Formula & Case & Theory & Remark & Result \\
\hline
SiH2CH3 surface species on NiSi(010) with Ni and Si in the outermost layer (axis lengths b < a < c) & - & rev-vdW-DF2 & this method missed its lab check; a bond is so stretched that an adsorbate may be little more than its pieces; some starts fell apart, so it may be short-lived & formation energy (against CH4(g), SiH4(g) and H2(g)) -0.91 eV \\
O-vacancy defect in an a-In-Sn-O film composition of In:Sn = 5:1 (atomic) & mean over 5 sites with 3 In + 1 Sn around the O site, Fermi level at the conduction band minimum, against ½O2 & HSE06 hybrid DFT & a learned potential made the glass; not checked against measurements & formation energy (charge +2) 1.30 eV \\
SiI2OCH(CH3)2 on (131)-oriented C54 TiSi2 with a mixed Si/Ti terminating layer (crystal axes chosen so that a < b < c) & - & rev-vdW-DF2 & this method missed its lab check; some starts fell apart, so it may be short-lived & formation energy (against CH4(g), H2O(g), SiH4(g), HI(g) and H2(g)) -2.90 eV \\
BH adsorbed on Ir(100) & - & r2SCAN+rVV10//rev-vdW-DF2 & the same calculation in rev-vdW-DF2 missed its lab check & formation energy (against BH3(g) and H2(g)) -2.86 eV \\
Al(dmap)(CH3) adsorbed on Al/Cu-terminated η2-CuAl(001) (axes b < c < a) & dmap: 1-dimethylamino-2-propoxide & optB88-vdW//rev-vdW-DF2 & the same calculation in rev-vdW-DF2 missed its lab check & formation energy (against Al(s), CH4(g), H2O(g), NH3(g) and H2(g)) 1.67 eV \\
Ru(dmbd) adsorbed on Ru/Si-terminated CsCl-type RuSi(110) precovered with 14.4 Si per nm² & 0.97 nm² cell, dmbd: 2,3-dimethylbutadiene & optB88-vdW//rev-vdW-DF2 & the same calculation in rev-vdW-DF2 missed its lab check on clean surfaces & formation energy (against Ru(s), CH4(g) and H2(g)) 3.68 eV; change in adsorption energy from the clean surface (positive if weaker) -1.24 eV \\
oxygen vacancy (V_O) in the vicinity of the Al2SiO5/GaN(0001) interface & 3.7 Å into the amorphous Al2SiO5 from interface 2, the N face, (000-1), of GaN against Al2SiO5, at a site bonded to 1 Al + 1 Si, Fermi level at the VBM of GaN, against O2 molecules & HISS & one site in one model; includes a wider rearrangement of the stack; not converged with the cell's size; a lower structure may be missing; not checked against measurements & formation energy (charge +2) -1.91 eV \\
RhO(CH2CHCHCH2) adsorbed on Rh(100) & - & RPBE//rev-vdW-DF2 & the same calculation in rev-vdW-DF2 missed its lab check & formation energy (against Rh(s), CH4(g), H2O(g) and H2(g)) 5.24 eV \\
atomic Si adsorbed on Ni-terminated δ-Ni2Si(100) (axes b < a < c) precovered with 13.4 Si per nm² & 1.05 nm² cell & rev-vdW-DF2 & this method missed its lab check on clean surfaces & formation energy (against SiH4(g) and H2(g)) -0.19 eV \\
interstitial C near the interface of SiO2 on 4H-SiC(1-100) & 0.6 Å into the amorphous SiO2 from interface 2, bonded to 1 C + 1 O at charge +2, bonded to 1 C + 2 Si at charge -2, Fermi level at the VBM of 4H-SiC, against graphite & r2SCAN meta-GGA & one site in one model; not checked against measurements & formation energy (charge +2) 1.40 eV; formation energy (charge +1) 1.40 eV; formation energy (charge 0) 2.63 eV; formation energy (charge -1) 5.10 eV \\
CH2C(CH)N on Co/Si-terminated CoSi2(110) & - & r2SCAN+rVV10//rev-vdW-DF2 & the same calculation in rev-vdW-DF2 missed its lab check & formation energy (against CH4(g), NH3(g) and H2(g)) 2.68 eV \\
V_Si near the interface of HfO2 over SiO2 on Si0.75Ge0.25(001) biaxially strained to Si & 7.3 Å into the Si0.75Ge0.25 from interface 4, the lower (001) face of Si0.75Ge0.25 against SiO2, at a site bonded to 1 Ge + 3 Si, Fermi level at the VBM of Si0.75Ge0.25, against Si & HISS & one site in one model; a nearby site is lower; a lower state of another sort isn't counted; includes a wider rearrangement of the stack; not converged with the cell's size; not checked against measurements & formation energy (charge -2) 5.61 eV \\
fluorine incorporated in place of oxygen in an amorphous oxide of In, Ga and Zn in the atomic ratio 1:3:2 & at an O site originally bonded to Ga at 1.89 Å, Zn at 1.99 Å, Zn at 1.99 Å, Zn at 2.00 Å, Fermi level at the conduction band minimum, against ½F2 and ½O2 & r2SCAN meta-GGA & a learned potential made the glass; not checked against measurements; one site in one model & formation energy (charge +1) -0.95 eV \\
HCO on CH2CHCH2-precovered Mo(321) (2.7 CH2CHCH2/nm²) & 1.11 nm² cell & optB88-vdW//rev-vdW-DF2 & the same calculation in rev-vdW-DF2 missed its lab check on clean surfaces & formation energy (against CH4(g), H2O(g) and H2(g)) 0.35 eV; change in adsorption energy from the clean surface (positive if weaker) 0.19 eV \\
an O vacancy in amorphous In-Al-Zn oxide (In:Al:Zn = 3:1:2) & mean over sites, Fermi level at the conduction band minimum, against ½O2 & HISS & a learned potential made the glass; not checked against measurements & formation energy (charge +2) 4.04 eV \\
oxygen vacancy near the a-La2O3/a-HfO2 interface & 0.4 Å into the amorphous La2O3 from interface 2, at a site bonded to 1 Hf + 3 La, Fermi level at the VBM of amorphous La2O3, against O2 molecules & HISS & one site in one model; the defect moves or rebonds away from this site; a lower structure may be missing; not checked against measurements & formation energy (charge +2) -1.41 eV \\